| Crystal | Space group | System | Functional | Average nearest-neighbor distance ⟨d_NN⟩ [Å] | Shortest Pt nearest-neighbour distance [Å] | Maximum distance from Pt to its first-shell neighbors [Å] |
|---|---|---|---|---|---|---|
| Ag2Cu4NiPt | #123 | biaxially strained by +2.4% in the (001) plane, cell otherwise fixed | DFT (PBEsol) | 2.595 | 2.626 | 3.088 |